K2AuGa [P4/nmm] by r²SCAN+rVV10 -> formation energy -0.2 eV per atom
KIn(CN)4 [I4_1/a] by r²SCAN -> calculated band gap 6.4 eV
Y2Ge2O7 [P41212] by r²SCAN -> magnetic moment 0.0 μB per atom
Ni2B [I4/mcm] by r²SCAN+rVV10 -> elongation of the equilibrium shape 1, flatness of the equilibrium shape 1.02, mean surface energy of the equilibrium shape 2.84 J/m², formation energy of a 5 nm particle -0.113 eV per atom, sphericity of the equilibrium shape 0.97, share of the equilibrium shape on {001} 3.5 %